| compound | space group | system | method | remark | density of states within about 0.2 eV of the Fermi level [states/eV per atom] |
|---|---|---|---|---|---|
| Pt2In3 | - | (0001) film, about 11 Å thick, with Sn for the outermost In | HSE06 hybrid DFT | - | 0.396 |
| ThCd2 | P6/mmm, #191 | (11-20) surface plane, d_slab = 7.5 Å | DFT (PBEsol) | doubtful | 1.014 |
| BaPtZn3 | Cmc21, #36 | (010) surface plane, d_slab = 18.0 Å | DFT (PBEsol) | - | 0.490 |
| IrCo2AgAl4 | R-3m, #166 | (11-20) surface plane, d_slab = 6.3 Å | r2SCAN meta-GGA | doubtful | 0.596 |
| LaZn3Al | I4mm | (100) surface, 6.5 Å film | DFT (PBEsol) | - | 0.709 |
| TiMoSi | P-62m, #189 | (10-10) surface plane, d_slab = 11.9 Å | r2SCAN meta-GGA | - | 0.705 |
| Au2SiTe4 | I-42m | (101) surface, 10.4 Å film | HISS | - | 0.496 |
| Sc3Pt3CuGe2 | P-62m, #189 | - | WC | - | 0.532 |
| YCoGa | P-62m, #189 | (10-10) surface plane, d_slab = 11.9 Å | r2SCAN meta-GGA | - | 0.836 |
| TiNb2Mo3 | Cmm2 | (010) surface, 6.8 Å film | r2SCAN meta-GGA | - | 1.257 |
| Ta5Mo4Pt | P4/mmm | (110) surface, 4.6 Å film | r2SCAN meta-GGA | - | 1.002 |
| HfPd5Cu2 | I4/mmm, #139 | (100) surface plane, d_slab = 10.0 Å | DFT (PBEsol) | - | 0.260 |